First-principles data

Calculations on monoclinic NbHfAgC [P2/m] with MACE-MPA-0 (machine-learned potential) yield a K_0 of 119 GPa.
With PET-OMat-S (machine-learned potential), we obtain for β-V2Mn2O7 (-2.4% biaxial strain in the (001) plane) (remark: without LO-TO splitting) a highest phonon wavenumber at q = 0 (without LO–TO splitting) of 856 cm⁻¹.
Calculations on Ba2SrInO [P4/mmm] with LDA yield a mean density of states in a window of roughly ±0.2 eV centred on E_F of 0.660 states/eV per atom, a Hill-averaged shear modulus G_H of 25.06 GPa, a polycrystalline Young's modulus (Hill) of 63.30 GPa, an elastic stiffness coefficient c11 of 75.75 GPa, an elastic stiffness coefficient c12 of 18.38 GPa and an elastic stiffness coefficient c13 of 33.98 GPa.
Calculations on V6C3N [R3] with r²SCAN yield a volume per atom of 10.1 Å³/atom.
Calculations on orthorhombic InV2 [Cmcm] with PET-MAD-S 1.6 (machine-learned potential) yield a volume per atom of 15.8 Å³/atom.
Calculations on Ba3Sc2Bi4 [C2/m] (-0.75% biaxial strain in the (100) plane) with evGW0@r2SCAN (remark: doubtful: the step to a band edge, which was taken from another method's bands, may not hold here) yield a calculated band-gap energy of 1.02 eV.
With PBEsol, we obtain for monoclinic CuSeO3 [P2_1/m] an average distance from the Cu site to its first coordination shell of 2.111 Å.
Calculations on tetragonal AlAg2Ti [P4/mmm] with r²SCAN yield an elastic stiffness coefficient c33 of 134.1 GPa, an elastic stiffness coefficient c44 of 77.69 GPa, a highest spin moment of any atom of 1.061 μ_B, a Poisson's ratio (Hill) of 0.316, a longitudinal sound velocity v_l (polycrystalline) of 4.965 km s⁻¹ and a polycrystalline transverse sound velocity of 2.575 km s⁻¹.
Calculations on tetragonal Al4Ni2CoTa [P4/mmm] with HSE06 yield a mean density of states in a window of roughly ±0.2 eV centred on E_F of 0.207 states/eV per atom, a spin polarisation of the electronic states near the Fermi level of -1.65 % and a highest spin moment of any atom of 1.776 μ_B.
Calculations on monoclinic AgNi2S4 [P2/m] (-1.6% biaxial strain in the (001) plane) with r²SCAN yield a largest Ag–ligand distance in the first coordination shell of 2.551 Å and an ε_⊥ (normal to the (001) plane) of 1.847 %.
With OFR2, we obtain for hexagonal ZrTe2 [P6_3mc] a mean density of states in a window of roughly ±0.2 eV centred on E_F of 0.283 states/eV per atom.
With PBEsol, we obtain for Zn4SSe3 [Amm2] (-0.5% uniaxial strain along [010]) a conduction-band effective mass of 0.11 m_e.
Calculations on CaMgSn2P4 [I-4] with PET-MAD-S 1.6+D3(BJ) (machine-learned potential) yield a formation energy from the elements of -0.47 eV per atom.
Calculations on monoclinic C2H8IN [C2/m] (at 1.5 GPa) with HSE06+D3(BJ) yield a lowest optical-branch frequency at the BZ center (negative for an imaginary mode) of 43.03 cm⁻¹.
Calculations on tetragonal CaRbCl3 [P4/mbm] (on the lattice of RbSrCl3) with vdW-DF-cx yield a conduction-band effective mass of 0.44 m_e.
With r²SCAN, we obtain for tetragonal SnK2Cl4I2 [I4/mmm] a formation energy from the elements of -1.48 eV per atom.